[DFT (r2SCAN)] germanium carbide in P-6m2, #187: ρ_calc = 6.319 g/cc, average nearest-neighbor distance ⟨dNN⟩ = 2.237 Å, length of lattice vector a = 3.056 Å, lattice parameter c = 2.750 Å, shortest interatomic distance involving Ge = 2.237 Å
[DFT (r2SCAN)] Al2 Hg1 Sr1 Zn1 in Cmcm, #63: ρ_calc = 6.204 g/cc, average nearest-neighbor distance ⟨dNN⟩ = 2.759 Å, length of lattice vector a = 6.176 Å, b lattice parameter = 11.57 Å, lattice parameter c = 6.107 Å, average distance from Zn to its 5 nearest neighbors = 2.615 Å
[DFT (r2SCAN)] aluminum antimonide, -1.5% isotropic strain within the (110) plane: ρ_calc = 4.279 g/cc, average nearest-neighbor distance ⟨dNN⟩ = 2.648 Å, shortest center-to-vertex distance in the Sb coordination polyhedron = 2.648 Å, maximum first-shell bond length around antimony = 2.665 Å, out-of-plane strain normal to (110) = 0.962 %; vs measured: unstrained AlSb (F-43m): density 4.26 g/cm³ (300 K)
[DFT (PBEsol)] Au2 S3 Si1 in Cc, #9: ρ_calc = 6.887 g/cc, average nearest-neighbor distance ⟨dNN⟩ = 2.200 Å, length of lattice vector a = 6.342 Å, b lattice parameter = 12.44 Å, lattice parameter c = 6.345 Å, lattice parameter β (conventional cell) = 92.84 degrees